DFT results

* Al3V (I4/mmm), mode I cleavage on (100), D0₂₂, cut across a 1.87 Å interlayer gap, an V-Al layer exposed on each side: RPBE on rescaled r2SCAN geometries (remark: not checked against measurements; may be of another magnetic state) work of cleavage into two relaxed (1×1) surfaces 3.52 J m⁻², sum of the unrelaxed surface energies of the two cleavage faces (γ1 + γ2) 3.62 J m⁻², ideal cleavage strength (rigid separation, estimated at the opening where the r2SCAN stress peaks) 25.2 GPa
* w-AlN, strontium incorporated on the aluminum sublattice (Sr(Al)), total spin moment of 3 μB in the +2 charge state and 2 μB in the +1 charge state, with a metastable structure in the +1 charge state: DD-r2SCAN (remark: the spin is unsure) configuration coordinate displacement ΔQ for the +2/+1 transition 1.90 amu^½ Å, maximum atomic displacement between charge states +2 and +1 0.16 Å
* rock-salt ZrN, nitrogen-vacancy-assisted migration of nitrogen-site fluorine, path: the lowest for long-range travel: RPBE (remark: not checked against measurements) activation barrier for hopping 2.27 eV, pressure derivative of the migration barrier, dE_m/dP 6.7 Å³, lowest slope of migration energy vs. tensile biaxial strain in the (001) plane among hop orientations -213 meV/%, biaxial strain sensitivity of the activation energy for migration, (001) plane, tension positive, signed maximum over orientations -103 meV/%, lower limit over orientations of the slope of hopping barrier versus tensile strain, uniaxial loading along [100] -106 meV/%, highest change in migration barrier per unit tensile strain over all orientations, uniaxial stress along [100] -16 meV/%
* monoclinic ZrO2 (P21/c), Mg on Zr's site next to Y on Zr's site, charge 0, spin 1/2, about C1 symmetry, nucleus: Zr with 7 O at 2.11 to 2.28 Å, 3.12 Å from the atom with the most spin: hybrid DFT (HSE06) (remark: the isotropic part is numerically unsure by about 3 MHz; the isotropic part lacks core polarization) a_iso(⁹¹Zr) 3.05 MHz
* 0.25 ML O(hcp)/Ru(0001)-(2×2), Cl atom (bonded to Ta; one of 2 alike) of intact adsorbed TaCl5, 0.99 nm⁻² coverage: PBEsol ΔSCF on r2SCAN+rVV10 geometries (remark: not checked against measurements) ΔEB(Cl 2p3/2) + Φ(adsorbate-free surface), relative to the average over 5 Cl bonded to Ta in gaseous TaCl5 -2.69 eV
* C (Fd-3m), C interstitial at the interstitial-type Frank partial dislocation, Burgers vector 1/3⟨111⟩, line along ⟨110⟩, fault plane (111), core structure: 5/7 ring, with every atom fourfold, one defect per 10.1 Å of line: dielectric-dependent r2SCAN hybrid on r2SCAN geometries (remark: the same calculation in r2SCAN missed its lab check in Si) binding energy to the dislocation in charge state 0 (positive = attractive) 8.12 eV
* clean GaAs(001)-c(4×4)β, reaction Sb(CH3)3(g) → Sb(CH3)2* + CH3* (dissociative adsorption) at the two atoms of one dimer (bare As and bare As), the dimer is the middle one of its block, 1.28 nm² cell: HSE06-D3(BJ)//r2SCAN+rVV10 (remark: r2SCAN+rVV10 missed its lab check on barriers; one fragment hasn't reached its own site) energy barrier measured from the adsorbed state 2.46 eV, transition-state energy relative to the separated reactants 1.70 eV, maximum uphill energy along the reaction pathway, from any state to any later one 2.46 eV
* isolated AlN(0001) slab of 7 cation planes built from the P6_3mc wurtzite phase, p(2×2), +P face capped with 3 OH⁻ and −P face with 3 H⁺, 1 Lu on Al sites per 33 Å², dopants in the top cation layer of the +P face: PBEsol on r2SCAN+rVV10 geometries (remark: not checked against measurements; includes a lasting rearrangement of the host) solution energy (taking up rock-salt LuN and giving off wurtzite AlN) -0.723 eV per Lu